Simulation summary

We ran r²SCAN on a Ga atom (bonded to 4 O; 3.88 Å from the defect) at an O vacancy (charge 0; the missing O was bonded to 2 In and 1 Ga; nearest metals Ga at 1.4 Å, In at 1.7 Å, In at 2.3 Å, Ga at 3.3 Å and Zn at 3.8 Å) in low-density amorphous InGaZnO4 (4.75 g/cm³) (remark: not checked against measurements; a learned potential made the glass; with the core hole its sign may differ) and found that its Ga 1s XPS binding energy shift (initial-state approximation) referenced to the mean of all Ga sites in the defect-free film is 0.11 eV and its initial-state contribution to the Ga 1s binding energy shift, referenced to the same atom with no defect present is 0.07 eV.